an isolated pair of neutral Tc atoms, lowest electronic state found, classical scattering by the repulsive part of the potential, by centre-of-mass energy by scalar-relativistic CCSD(T) (remark: not checked against measurements; less sure, as one determinant describes the pair poorly) -> momentum-transfer cross section at 100 eV 4.37 Å², momentum-transfer cross section at 300 eV 2.97 Å², momentum-transfer cross section at 1000 eV 1.76 Å², momentum-transfer cross section at 3000 eV 0.943 Å²
neutral Mg atom interacting with a neutral Ru atom in vacuum, lowest-lying state found, classical elastic scattering, repulsive part of the interaction, vs. relative kinetic energy by scalar-relativistic Hartree-Fock (remark: not checked against measurements) -> momentum-transfer cross section at 100 eV 3.60 Å², momentum-transfer cross section at 300 eV 2.11 Å², momentum-transfer cross section at 1000 eV 1.03 Å², momentum-transfer cross section at 3000 eV 0.488 Å²
an isolated pair of neutral Ca and Ag atoms, lowest electronic state found, classical scattering by the repulsive part of the potential, by centre-of-mass energy by scalar-relativistic CCSD(T) (remark: not checked against measurements) -> momentum-transfer cross section at 100 eV 4.10 Å², momentum-transfer cross section at 300 eV 2.50 Å², momentum-transfer cross section at 1000 eV 1.36 Å², momentum-transfer cross section at 3000 eV 0.684 Å²
an isolated pair of neutral Tc and Pt atoms, lowest electronic state found, classical scattering by the repulsive part of the potential, by centre-of-mass energy by scalar-relativistic CCSD(T) (remark: not checked against measurements; less sure, as one determinant describes the pair poorly) -> momentum-transfer cross section at 100 eV 4.96 Å²
an isolated pair of neutral S and Te atoms, lowest electronic state found, classical scattering by the repulsive part of the potential, by centre-of-mass energy by scalar-relativistic Hartree-Fock (remark: not checked against measurements) -> momentum-transfer cross section at 100 eV 4.53 Å², momentum-transfer cross section at 300 eV 2.65 Å², momentum-transfer cross section at 1000 eV 1.35 Å²
neutral Mn atom interacting with a neutral W atom in vacuum, lowest-lying state found, classical elastic scattering, repulsive part of the interaction, vs. relative kinetic energy by scalar-relativistic LDA (remark: not checked against measurements) -> momentum-transfer cross section at 100 eV 3.75 Å², momentum-transfer cross section at 300 eV 2.54 Å², momentum-transfer cross section at 1000 eV 1.51 Å², momentum-transfer cross section at 3000 eV 0.838 Å²
neutral Mg atom interacting with a neutral La atom in vacuum, lowest-lying state found, classical elastic scattering, repulsive part of the interaction, vs. relative kinetic energy by scalar-relativistic MP2 (remark: not checked against measurements; less sure, as one determinant describes the pair poorly) -> momentum-transfer cross section at 100 eV 4.36 Å², momentum-transfer cross section at 300 eV 2.37 Å², momentum-transfer cross section at 1000 eV 1.18 Å², momentum-transfer cross section at 3000 eV 0.557 Å²
an isolated pair of neutral Cl and Cr atoms, lowest electronic state found, classical scattering by the repulsive part of the potential, by centre-of-mass energy by scalar-relativistic ωB97M-V (remark: not checked against measurements) -> momentum-transfer cross section at 100 eV 3.15 Å², momentum-transfer cross section at 300 eV 1.86 Å², momentum-transfer cross section at 1000 eV 0.921 Å², momentum-transfer cross section at 3000 eV 0.421 Å²
an isolated pair of neutral Br and Ta atoms, lowest electronic state found, classical scattering by the repulsive part of the potential, by centre-of-mass energy by scalar-relativistic ωB97M-V (remark: not checked against measurements) -> momentum-transfer cross section at 100 eV 4.94 Å², momentum-transfer cross section at 300 eV 3.13 Å², momentum-transfer cross section at 1000 eV 1.75 Å², momentum-transfer cross section at 3000 eV 0.975 Å²
neutral C atom interacting with a neutral In atom in vacuum, lowest-lying state found, classical elastic scattering, repulsive part of the interaction, vs. relative kinetic energy by scalar-relativistic r2SCAN (remark: not checked against measurements) -> momentum-transfer cross section at 100 eV 2.68 Å², momentum-transfer cross section at 300 eV 1.54 Å², momentum-transfer cross section at 1000 eV 0.747 Å², momentum-transfer cross section at 3000 eV 0.325 Å²
neutral Si atom interacting with a neutral Au atom in vacuum, lowest-lying state found, classical elastic scattering, repulsive part of the interaction, vs. relative kinetic energy by scalar-relativistic CCSD(T) (remark: not checked against measurements) -> momentum-transfer cross section at 100 eV 4.01 Å², momentum-transfer cross section at 300 eV 2.53 Å², momentum-transfer cross section at 1000 eV 1.33 Å²
an isolated pair of neutral Rb and Zr atoms, lowest electronic state found, classical scattering by the repulsive part of the potential, by centre-of-mass energy by scalar-relativistic ωB97M-V (remark: not checked against measurements) -> momentum-transfer cross section at 100 eV 5.12 Å², momentum-transfer cross section at 300 eV 3.11 Å², momentum-transfer cross section at 1000 eV 1.61 Å², momentum-transfer cross section at 3000 eV 0.838 Å²
neutral C atom interacting with a neutral Rh atom in vacuum, lowest-lying state found, classical elastic scattering, repulsive part of the interaction, vs. relative kinetic energy by scalar-relativistic r2SCAN (remark: not checked against measurements) -> momentum-transfer cross section at 100 eV 2.28 Å², momentum-transfer cross section at 300 eV 1.43 Å², momentum-transfer cross section at 1000 eV 0.695 Å², momentum-transfer cross section at 3000 eV 0.306 Å²
an isolated pair of neutral As and Se atoms, lowest electronic state found, classical scattering by the repulsive part of the potential, by centre-of-mass energy by scalar-relativistic Hartree-Fock (remark: not checked against measurements) -> momentum-transfer cross section at 100 eV 4.13 Å², momentum-transfer cross section at 300 eV 2.51 Å², momentum-transfer cross section at 1000 eV 1.39 Å², momentum-transfer cross section at 3000 eV 0.725 Å²
an isolated pair of neutral B and Hf atoms, lowest electronic state found, classical scattering by the repulsive part of the potential, by centre-of-mass energy by scalar-relativistic PBE0 (remark: not checked against measurements) -> momentum-transfer cross section at 100 eV 2.48 Å², momentum-transfer cross section at 300 eV 1.45 Å², momentum-transfer cross section at 1000 eV 0.698 Å², momentum-transfer cross section at 3000 eV 0.318 Å²
neutral V atom interacting with a neutral Zn atom in vacuum, lowest-lying state found, classical elastic scattering, repulsive part of the interaction, vs. relative kinetic energy by scalar-relativistic LDA (remark: not checked against measurements) -> momentum-transfer cross section at 100 eV 3.40 Å², momentum-transfer cross section at 300 eV 2.04 Å², momentum-transfer cross section at 1000 eV 1.06 Å², momentum-transfer cross section at 3000 eV 0.552 Å²